Computed values

r²SCAN run on amorphous InGaZnO4 quenched at 270 K/ps, O atom (bonded to 2 In and 2 Zn; 3.45 Å from the defect) at interstitial H (charge -1; as H on metal; nearest metals Ga at 1.6 Å, Zn at 2.5 Å, Zn at 2.8 Å, Ga at 3.1 Å and Ga at 3.2 Å) (remark: not checked against measurements; a learned potential made the glass; usually not the lowest form at this charge; without the cell's charged background, about 0.2 eV higher per unit of positive charge; with the core hole its sign may differ) finished: initial-state O 1s core-level binding energy shift relative to the O average in the defect-free film = -0.03 eV, O 1s binding energy shift without final-state effects, relative to the same atom in the absence of the defect = -0.08 eV
r²SCAN run on amorphous mixed oxide of indium, gallium and zinc in the atomic proportions 3:1:2, O atom (bonded to 2 In and 2 Zn; 3.28 Å from the defect) at an O vacancy (charge +2; the missing O was bonded to 1 In, 1 Ga and 2 Zn; nearest metals Zn at 2.3 Å, In at 2.7 Å, Zn at 2.7 Å, Ga at 2.9 Å and Ga at 3.3 Å) (remark: not checked against measurements; a learned potential made the glass; without the cell's charged background, about 0.2 eV higher per unit of positive charge; with the core hole its sign may differ) finished: initial-state O 1s core-level binding energy shift relative to the O average in the defect-free film = 0.06 eV, O 1s binding energy shift without final-state effects, relative to the same atom in the absence of the defect = -0.03 eV
r²SCAN run on amorphous Ga2O3, O atom (bonded to 3 Ga; 1.58 Å from the defect) at interstitial H (charge -1; as a hydroxyl; nearest metals Ga at 2.6 Å, Ga at 2.6 Å, Ga at 2.8 Å, Ga at 2.8 Å and Ga at 2.9 Å) (remark: not checked against measurements; a learned potential made the glass; metals trap two of the electrons, and in HSE06 such forms are almost never as stable as charge +1; without the cell's charged background, about 0.2 eV higher per unit of positive charge; with the core hole its sign may differ) finished: initial-state O 1s core-level binding energy shift relative to the O average in the defect-free film = -0.07 eV, O 1s binding energy shift without final-state effects, relative to the same atom in the absence of the defect = 0.28 eV
r²SCAN run on amorphous In-Ga-Zn oxide (In:Ga:Zn = 4:1:1), O atom (bonded to 1 In, 1 Ga and 2 Zn; 2.36 Å from the defect) at an O vacancy (charge +2; the missing O was bonded to 3 In and 1 Zn; nearest metals In at 2.3 Å, In at 2.4 Å, In at 2.4 Å, Zn at 2.7 Å and Ga at 3.6 Å) (remark: not checked against measurements; a learned potential made the glass; includes a lasting rearrangement of the glass; without the cell's charged background, about 0.2 eV higher per unit of positive charge; with the core hole its sign may differ) finished: initial-state O 1s core-level binding energy shift relative to the O average in the defect-free film = 0.13 eV, O 1s binding energy shift without final-state effects, relative to the same atom in the absence of the defect = 0.45 eV
r²SCAN run on amorphous ternary oxide containing indium and zinc in a mole ratio of 5 to 1, O atom (bonded to 3 In and 1 Zn; to 4 In and 1 Zn without the defect; 2.93 Å from the defect) at interstitial H (charge -1; as a hydroxyl; nearest metals Zn at 2.4 Å, Zn at 2.5 Å, In at 2.7 Å, In at 2.7 Å and In at 3.5 Å) (remark: not checked against measurements; a learned potential made the glass; it may ionize in a larger cell; metals trap two of the electrons, and in HSE06 such forms are almost never as stable as charge +1; includes a lasting rearrangement of the glass; without the cell's charged background, about 0.2 eV higher per unit of positive charge; with the core hole its sign may differ) finished: initial-state O 1s core-level binding energy shift relative to the O average in the defect-free film = -0.42 eV, O 1s binding energy shift without final-state effects, relative to the same atom in the absence of the defect = -0.25 eV
r²SCAN run on amorphous mixed oxide of indium, gallium and zinc in the atomic proportions 3:1:1, O atom (bonded to 1 In, 1 Ga and 2 Zn; 3.22 Å from the defect) at an O vacancy (charge +2; the missing O was bonded to 2 In, 1 Ga and 1 Zn; nearest metals Zn at 2.1 Å, In at 2.4 Å, Ga at 2.5 Å, In at 2.7 Å and Zn at 3.3 Å) (remark: not checked against measurements; a learned potential made the glass; includes a lasting rearrangement of the glass; without the cell's charged background, about 0.2 eV higher per unit of positive charge; with the core hole its sign may differ) finished: initial-state O 1s core-level binding energy shift relative to the O average in the defect-free film = 0.98 eV, O 1s binding energy shift without final-state effects, relative to the same atom in the absence of the defect = 0.15 eV
r²SCAN run on amorphous mixed oxide of indium, gallium and zinc in the atomic proportions 1:1:4, O atom (bonded to 4 Zn; 3.24 Å from the defect) at an O vacancy (charge 0; the missing O was bonded to 4 Zn; nearest metals Zn at 1.7 Å, Zn at 1.8 Å, Zn at 2.0 Å, Zn at 2.1 Å and Zn at 2.8 Å) (remark: not checked against measurements; a learned potential made the glass; with the core hole its sign may differ) finished: initial-state O 1s core-level binding energy shift relative to the O average in the defect-free film = 0.03 eV, O 1s binding energy shift without final-state effects, relative to the same atom in the absence of the defect = -0.06 eV
r²SCAN run on amorphous mixed oxide of indium, gallium and zinc in the atomic proportions 4:2:3, O atom (bonded to 1 In, 1 Ga and 1 Zn; to 1 In, 2 Ga and 1 Zn without the defect; 2.94 Å from the defect) at an O vacancy (charge +2; the missing O was bonded to 1 In, 1 Ga and 2 Zn; nearest metals Zn at 2.1 Å, In at 2.5 Å, Ga at 2.6 Å, Zn at 2.7 Å and Zn at 3.5 Å) (remark: not checked against measurements; a learned potential made the glass; includes a lasting rearrangement of the glass; without the cell's charged background, about 0.2 eV higher per unit of positive charge; with the core hole its sign may differ) finished: initial-state O 1s core-level binding energy shift relative to the O average in the defect-free film = -0.28 eV, O 1s binding energy shift without final-state effects, relative to the same atom in the absence of the defect = -0.29 eV
r²SCAN run on amorphous mixed oxide of indium, gallium and zinc in the atomic proportions 1:4:1, O atom (neighbours Ga at 1.94 Å (which has 4 O), Ga at 1.95 Å (4 O), Ga at 2.06 Å (5 O), Zn at 2.31 Å (5 O)), defect-free quenched configuration #1 (remark: not checked against measurements; a learned potential made the glass) finished: initial-state O 1s core-level binding energy shift relative to the O average in the defect-free film = 1.32 eV
r²SCAN run on amorphous mixed oxide of indium, gallium and zinc in the atomic proportions 1:3:2, O atom (neighbours Zn at 1.95 Å (which has 4 O), Zn at 2.04 Å (4 O), In at 2.10 Å (5 O), In at 2.14 Å (6 O)), defect-free quenched configuration #2 (remark: not checked against measurements; a learned potential made the glass) finished: initial-state O 1s core-level binding energy shift relative to the O average in the defect-free film = -0.26 eV
r²SCAN run on amorphous mixed oxide of indium, gallium and zinc in the atomic proportions 5:1:6, O atom (bonded to 1 Ga and 3 Zn; 3.02 Å from the defect) at interstitial H (charge -1; as a hydroxyl; nearest metals Zn at 2.4 Å, Ga at 2.5 Å, Zn at 2.6 Å, In at 2.8 Å and In at 3.0 Å) (remark: not checked against measurements; a learned potential made the glass; it may ionize in a larger cell; metals trap two of the electrons, and in HSE06 such forms are almost never as stable as charge +1; without the cell's charged background, about 0.2 eV higher per unit of positive charge; with the core hole its sign may differ) finished: initial-state O 1s core-level binding energy shift relative to the O average in the defect-free film = 0.02 eV, O 1s binding energy shift without final-state effects, relative to the same atom in the absence of the defect = -0.26 eV
r²SCAN run on amorphous mixed oxide of indium, gallium and zinc in the atomic proportions 10:1:1, O atom (bonded to 3 In; 3.95 Å from the defect) at interstitial H (charge -1; as a hydroxyl; nearest metals In at 2.6 Å, Ga at 2.7 Å, In at 2.7 Å, In at 2.7 Å and In at 2.8 Å) (remark: not checked against measurements; a learned potential made the glass; it may ionize in a larger cell; metals trap two of the electrons, and in HSE06 such forms are almost never as stable as charge +1; without the cell's charged background, about 0.2 eV higher per unit of positive charge; with the core hole its sign may differ) finished: initial-state O 1s core-level binding energy shift relative to the O average in the defect-free film = -0.27 eV, O 1s binding energy shift without final-state effects, relative to the same atom in the absence of the defect = 0.10 eV